DFT results

Compound, Symmetry, Functional, Remark, Result
Y₆CoSe₅, C2/m, r²SCAN, -, elastic constant (C11) 125 GPa; elastic constant (C12) 35.4 GPa; elastic constant (C13) 43.9 GPa; elastic constant (C22) 118 GPa; elastic constant (C23) 40.9 GPa; elastic constant (C33) 117 GPa
RhPd₄Al₅, P4/mmm, r²SCAN, -, formation energy -0.9 eV per atom
Mg₅AuIn, P4/mmm, r²SCAN, "metallic, and in good metals electrons carry most of the heat", bulk over shear modulus 1.70; longitudinal sound speed 4.46 km/s; transverse sound speed 2.56 km/s; mean sound speed 2.84 km/s; Debye temperature 304 K; minimum lattice thermal conductivity 0.69 W/(m K)
RbBe₂B₂O₄(BO₃), Pmn2₁, HSE, -, computed least direct gap 6.77 eV; computed band gap with spin-orbit coupling 6.66 eV
Ni₂Zn₃, R-3m, r²SCAN, -, "electrons per atom (filled shells, Ni 3d) 9.1; band centre from the Fermi level (filled shells, Ni 3d) -1.65 eV; electrons per atom (filled shells, Zn 3d) 10; band centre from the Fermi level (filled shells, Zn 3d) -7.50 eV"
Cs₂Ag₂Ni(SCN)₆·2H₂O, P2₁/c, r2SCAN+rVV10, -, mean Bader charge (Cs) 0.87 e; mean Bader charge (Ag) 0.46 e; mean Bader charge (Ni) 1.40 e; mean Bader charge (C) 0.54 e; mean Bader charge (O) -1.22 e; mean Bader charge (N) -1.40 e
TlCaGeBr₅, C2/c, r2SCAN+rVV10, -, energy above hull 66 meV/atom; cohesive energy 3.27 eV/atom; density 4.35 g/cm³; formation energy with spin-orbit coupling -1.240 eV/atom
Ba₈PtSi₂O₁₄, C2/m, HSE, -, computed least direct gap 3.98 eV; computed band gap with spin-orbit coupling 3.87 eV; computed least direct gap with spin-orbit coupling 3.90 eV
Sr₂RhAgN, P4/mmm, r²SCAN, -, permittivity at 633 nm (ε1) -2.0; permittivity at 633 nm (ε2) 11
Ti₂W₇, P-3m1, r²SCAN, -, elastic constant (C11) 373 GPa; elastic constant (C12) 217 GPa; elastic constant (C13) 197 GPa; elastic constant (C33) 420 GPa; elastic constant (C44) 100 GPa; elastic constant (C14) -16.0 GPa
K₃PaNp₂O₉, C2, r2SCAN+U, -, "electrons per atom (filled shells, K 3p) 6.0; band centre from the valence band top (filled shells, K 3p) -12.92 eV; electrons per atom (filled shells, Pa 6d) 1.6; band centre from the valence band top (filled shells, Pa 6d) -3.75 eV; electrons per atom (filled shells, Pa 5f) 1.5; band centre from the valence band top (filled shells, Pa 5f) -2.62 eV"
C₂₄H₃₂N₁₀NiO₁₀, P-1, r2SCAN+rVV10 shifted to the HSE06 gap, -, refractive index at 589 nm (at 22° from c) 1.51; refractive index at 589 nm (at 35° from a) 1.86; refractive index at 589 nm (at 9° from b) 2.01
RbAuPo, Pmma, r2SCAN+rVV10, -, electron density of states mass 0.57 m_e; effective density of conduction states at 300 K 1.1e+19 per cm³; distance to the next conduction band 0.37 eV; hole mass 0.32 m_e; hole density of states mass 0.98 m_e; effective density of valence states at 300 K 2.4e+19 per cm³
Zr₂CoAl₈, P4/mmm, r²SCAN, -, elastic constant (C11) 233 GPa; elastic constant (C12) 55.2 GPa; elastic constant (C13) 59.4 GPa; elastic constant (C33) 241 GPa; elastic constant (C44) 78.6 GPa; elastic constant (C66) 78.5 GPa
Zr₆WRh₅, Immm, r²SCAN, -, volume 18 Å³ per atom
BaPt₂Al₉, I4₁/amd, r²SCAN, -, "electrons per atom (filled shells, Ba 5p) 5.9; band centre from the Fermi level (filled shells, Ba 5p) -13.63 eV; electrons per atom (filled shells, Pt 5d) 9.0; band centre from the Fermi level (filled shells, Pt 5d) -4.85 eV; electrons per atom (filled shells, Al 3p) 2.3; band centre from the Fermi level (filled shells, Al 3p) -4.28 eV"